We ran r²SCAN+rVV10 on a substrate-free Hf<sub>0.5</sub>Zr<sub>0.5</sub>O<sub>2</sub> film 8 cation layers thick, cut parallel to the (-101) plane of the monoclinic P21/c crystal (Hf and Zr ordered on alternate planes, bare slab biaxially strained by +1.5%) (remark: not checked against measurements) and found that its magnitude of the in-plane relative cation–anion displacement in the middle of the slab is 0.045 Å and its out-of-plane polar displacement of cations relative to anions at the film centre (magnitude) is 0.000 Å.